HSE06 run on In2AlP2Sb [P-3m1, no. 164] finished: density of states within about 0.2 eV of the Fermi level = 0.286 states/eV per atom
PET-OMAD-S (machine-learned potential) run on K2ZnSe2 [Ibam], on the lattice of K2ZnTe2 (remark: without LO-TO splitting) finished: top optical phonon = 197 cm⁻¹